Computed values

[WC] L10 FeNi [P4/mmm]: N(E) within ~0.2 eV of E_F = 0.643 states/eV per atom, average band velocity magnitude at E_F = 4.498 10⁵ m/s, spin polarisation of the electronic states near the Fermi level = -24.44 %, highest spin moment of any atom = 2.517 μB; vs experimental value: Fe0.5Ni0.5 (alloy, Fm-3m): ordered moment 2.54 μB (single crystal, for Fe, 300 K, disordered, neutron scattering)
[PBE] Ni2Cu3 [I4/mmm], +3% uniaxial strain along [110] (remark: doubtful): N(E) within ~0.2 eV of E_F = 0.825 states/eV per atom